HSE06+SOC run on InAs/AlAs₁₋ₓSbₓ (x = 0.625), strained to InAs (001) finished: ΔE_c (AlAs₀.₃₇₅Sb₀.₆₂₅ relative to InAs) = 1.130 eV, ΔE_v (InAs relative to AlAs₀.₃₇₅Sb₀.₆₂₅) = -0.073 eV, computed band gap of InAs = 0.300 eV, computed band gap of AlAs₀.₃₇₅Sb₀.₆₂₅ = 1.357 eV
HSE06+SOC run on InₓAl₁₋ₓAs (x = 0.375)/InₓAl₁₋ₓAs (x = 0.5), strained to InP (001) finished: ΔE_c (In₀.₅Al₀.₅As relative to In₀.₃₇₅Al₀.₆₂₅As) = -0.172 eV, ΔE_v (In₀.₃₇₅Al₀.₆₂₅As relative to In₀.₅Al₀.₅As) = -0.010 eV, computed band gap of In₀.₃₇₅Al₀.₆₂₅As = 1.611 eV, computed band gap of In₀.₅Al₀.₅As = 1.429 eV
r²SCAN+rVV10 run on I4̄ ZnAl₂Se₄ (001) on R3̄m NaTmS₂ (101̄4) finished: work of separation (WoS) = 0.73 J/m^2, minimum atom–atom distance between film and substrate = 2.36 angstrom, interface dipole potential step ΔV = 2.15 eV
r2SCAN run on PdCu/6H-SiC (0001) interface finished: interface energy = 1.07 J/m^2
r²SCAN+rVV10 with HSE06 band edges run on I4̄2d AgAlSe₂ (101) on C2/c LaNbO₄ (221̄) finished: ΔE_v (AgAlSe₂ relative to LaNbO₄) = 2.23 eV, ΔE_c (AgAlSe₂ relative to LaNbO₄) = -0.71 eV
r2SCAN run on Ru2P on GaN(10-10) finished: interface energy = 1.64 J/m^2
r²SCAN+rVV10 run on P6/mmm YSi₂ (101̄1) on Pnma La₂TiO₅ (001) (remark: this method failed a lab check: work of separation) finished: work of separation (WoS) = 1.35 J/m^2
r²SCAN+rVV10 with HSE06 band edges run on P4₂/mnm SnO₂ (110) on Pnma SrY₂O₄ (001) finished: ΔE_v (SnO₂ relative to SrY₂O₄) = -1.05 eV, ΔE_c (SnO₂ relative to SrY₂O₄) = -3.49 eV
HSE06 with r²SCAN's spin-orbit shift run on WSeS on HfS2 finished: computed band gap of HfS₂ = 2.007 eV, computed band gap of WSeS = 1.904 eV
r²SCAN+rVV10 with HSE06 band edges run on P3̄m1 Ge₂Sb₂Te₅ (0001) on R3̄m UO₂F₂ (0001) finished: ΔE_v (Ge₂Sb₂Te₅ relative to UO₂F₂) = 3.46 eV, ΔE_c (Ge₂Sb₂Te₅ relative to UO₂F₂) = -0.51 eV
r²SCAN+rVV10 run on Cmcm ScSi(111) on P63mc CdSe(11-20) (remark: this method failed a lab check: work of separation) finished: work of separation (WoS) = 0.93 J/m^2
r²SCAN+rVV10 run on Pm3̄m CsBr (110) on P6₃cm GdInO₃ (101̄0) finished: work of separation (WoS) = 0.60 J/m^2, minimum atom–atom distance between film and substrate = 2.90 angstrom, interface dipole potential step ΔV = -0.35 eV
r²SCAN with HSE06 band edges run on amorphous HfO₂ with an AgPt overlayer (remark: a learned potential made the glass; doubtful) finished: hole injection barrier = 3.453 eV
r²SCAN+rVV10 run on Fm3̄m TiC (100) on Pn3̄m SiC₂N₄ (100) finished: minimum atom–atom distance between film and substrate = 1.87 angstrom, interface dipole potential step ΔV = -2.28 eV
r²SCAN with HSE06 band edges run on amorphous Al₂O₃ with a Ti₃Ca overlayer (remark: a learned potential made the glass; doubtful) finished: hole injection barrier = 5.033 eV
r²SCAN+rVV10 run on I4̄2d CuAlSe₂ (110) on P4̄m2 AlGaAs₂ (100) [zincblende (110)] (remark: not checked against measurements) finished: ΔE_v (CuAlSe₂ relative to AlGaAs₂) = -0.07 eV, ΔE_c (CuAlSe₂ relative to AlGaAs₂) = 0.08 eV
r²SCAN+rVV10 with HSE06 band edges run on monolayer PdSe2 on RuO2(110) (remark: this method failed a lab check: a barrier's change between two contacts, against spectra) finished: electron injection barrier = 1.264 eV, hole injection barrier = 0.981 eV
r²SCAN+rVV10 run on P4/mmm CoPt (001) on Fd3̄m MgSc₂S₄ (100) (remark: this method failed a lab check: work of separation) finished: work of separation (WoS) = 1.72 J/m^2
r²SCAN with HSE06 band edges run on NbO/InAlAs₂ (001) interface (remark: this method failed its lab check) finished: electron injection barrier = 0.49 eV, hole injection barrier = 0.87 eV
r²SCAN+rVV10 with HSE06 band edges run on Fd-3m HfMo2(111) on Fm-3m Li3Sb(111) (remark: this method failed a lab check: a barrier's change between two metals on one substrate) finished: electron injection barrier = 0.47 eV, hole injection barrier = 0.56 eV
r2SCAN run on ZrZn2 on β-Ga2O3(001) finished: interface energy = -2.25 J/m^2
r²SCAN+rVV10 run on Sn (100) on a BaO (110) substrate (remark: this method failed a lab check: a work of adhesion's change between two substrates) finished: interfacial cleavage energy = 1.17 J/m^2, metal–substrate work of adhesion W_a (not exceeding 2σ_metal) = 1.17 J/m^2, angle of contact = 12 degrees
HSE06 run on P4̄m2 AlInAs₂ (112) [zincblende (110)] on I4̄2d CuInSe₂ (110), fit 2 (remark: not checked against measurements) finished: ΔE_v (AlInAs₂ relative to CuInSe₂) = 0.10 eV, ΔE_c (AlInAs₂ relative to CuInSe₂) = 0.77 eV
r2SCAN run on Pt/c-BN (001) interface finished: interface energy = 3.53 J/m^2
r²SCAN+rVV10 run on I4/mmm NbPd3(112) on Pmc21 ScAlN2(010) [wurtzite (10-10)] finished: minimum atom–atom distance between film and substrate = 2.02 angstrom, interface dipole potential step ΔV = 2.75 eV
r²SCAN+rVV10 run on TiAl (101) on a MgF₂ (100) substrate finished: equilibrium interfacial distance d_0 = 1.97 angstrom
r²SCAN+rVV10 run on P6̄m2 NbN (101̄1) on R3̄m Sr₂NI (101̄4) finished: minimum atom–atom distance between film and substrate = 2.03 angstrom, interface dipole potential step ΔV = 1.84 eV
r²SCAN+rVV10 run on P6₃mc BeO (0001)A on P6₃/mmc LiO (0001) finished: work of separation (WoS) = 1.59 J/m^2, minimum atom–atom distance between film and substrate = 1.84 angstrom, interface dipole potential step ΔV = 1.47 eV
r²SCAN+rVV10 run on F4̄3m InP (110) on P4̄m2 InGaP₂ (100) [zincblende (110)] (remark: not checked against measurements) finished: ΔE_v (InP relative to InGaP₂) = 0.01 eV, ΔE_c (InP relative to InGaP₂) = -0.32 eV
r2SCAN run on PdGe/ZnSe (001) interface finished: interface energy = 1.01 J/m^2
r2SCAN run on CuPb on amorphous Al2O3 (remark: a learned potential made the glass) finished: vacuum work function of the separated metal slab = 3.939 eV, unrelaxed work of adhesion = 0.217 J/m^2
r2SCAN run on WSi2 on AlGaN2(0001) finished: interface energy = 2.19 J/m^2